Simulation summary

crystal, case, theory, remark, result
HCOOH on clean MgO(100), "molecular adsorption, coverage 0.71 nm⁻²", ωB97M-V//r²SCAN+rVV10, "at best metastable, as a reacted form is lower in r2SCAN+rVV10", adsorption energy (negative if bound) -0.55 eV
amorphous Si3N4 with 4.3 NH2 and 4.3 NH per nm², "reaction [C3H4F3S]* + MoCl5 → Cl* + [C3H4F3S]MoCl4 at a full inhibitor layer of CF3C2H4SH (bound by CF3C2H4SH + NH2* → C3H4SF3* + NH3; 3.4 per nm²), less one molecule per cell,, 1.16 nm² cell", r²SCAN+rVV10, one patch of a glass that a learned potential made; the reference layer relaxed to a lower form; the slab has a lower form, reacting Mo-S distance at the transition state 2.43 Å; reacting Cl-Si distance at the transition state 2.53 Å; reacting Mo-Cl distance at the transition state 2.47 Å; reacting S-Si distance at the transition state 2.53 Å
dissociation of adsorbed AlI into adsorbed Al and I on the Al-terminated Al3Ti(110) surface, -, harmonic transition-state theory on RPBE//rev-vdW-DF2, -, "log10 of the forward rate constant in s⁻¹ (200 °C) 6.4; log10 of the forward rate constant in s⁻¹ (300 °C) 7.5; log10 of the forward rate constant in s⁻¹ (400 °C) 8.2; log10 of the backward rate constant in s⁻¹ (300 °C, per site at unit coverages) 9.0; log10 of the reaction probability per collision from the gas (300 °C) 0.0"
isolated system of one neutral iron atom and one neutral silver atom, "most stable electronic state found, E = 0 for the dissociated atoms", scalar-relativistic ωB97M-V, not checked against measurements, interaction energy (2.2 Å apart) -0.490 eV